Computed values

crystal	symmetry	system	functional	remark	result
4H-SiC	P63mc	defect pair of substitutional boron on the silicon site and substitutional magnesium on the silicon site (B_Si–Mg_Si), on the quasi-cubic site of Si and the quasi-cubic site of Si, net spin 1 μB at charge -2 and 0 μB at charge -3, in a metastable form at charge -3	HSE06	the pair isn't bound at some charges; such barriers missed their lab check, and real ones can be far lower	classical capture barrier from the configuration-coordinate curves (electron capture at charge -2) 0.18 eV; Marcus capture barrier (electron capture at charge -2) 0.21 eV; Marcus capture barrier (hole capture at charge -3) 1.73 eV
ordered Hf0.5Zr0.5O2	Pc	substitutional titanium on the hafnium site (Ti_Hf), net spin 2 μB at charge +2 and 1 μB at charge +1	r²SCAN	the same atoms are lower as another defect; one charge would lose its carrier to a band; the host also self-traps holes; from an extrapolated curve; such barriers missed their lab check, and real ones can be far lower	classical capture barrier from the configuration-coordinate curves (hole capture at charge +1) 0.35 eV; Marcus capture barrier (hole capture at charge +1) 0.36 eV